Computed values

a-HfO2 functionalized with OH at 6.7 groups/nm², Hf atom (in C12H33HfN4; bonded to 4 N, and to 2 O of the surface) of reacted Hf(NEtMe)4 (turned into C12H33HfN4 (with H from the slab, on O)), θ = 0.42 nm⁻²
functional: PBEsol ΔSCF on r2SCAN+rVV10 geometries
remark: its lab check passed, but had no case like this; one small patch, and a learned potential made the glass; its calibration, in a metal, may not carry over; other products may be lower; less sure for a transition metal in a compound
Hf 4f7/2 core-level binding energy (CLBE, from the surface's pre-adsorption vacuum level, aligned to one measured peak): 19.37 eV